DFT results

HSE06 hybrid DFT gives NaInTe in #63 a calculated band gap of 0.47 eV.

DD-PBE0 predicts that Na3AlF6 in I4/mmm (at 5 GPa) has a calculated band gap of 12.01 eV.